Computed values

With r²SCAN, we obtain for the (111) surface of cubic SrF2 (Fm-3m) a surface formation energy of 0.44 J/m2. Measurements on it find a surface energy of 0.43 J/m² (single crystal, (111) face, cleavage).
With r²SCAN, we obtain for the TiPt2(1 1 0) surface (Immm) a surface formation energy of 1.74 J/m2.
Calculations on the (100) surface of Ta4Co2N (Fd-3m) with r²SCAN yield a surface formation energy of 3.24 J/m2.
Calculations on the (21-31) surface of AgMg26Se26At (R3m) with r²SCAN (remark: may be polar) yield a surface formation energy of 0.67 J/m2.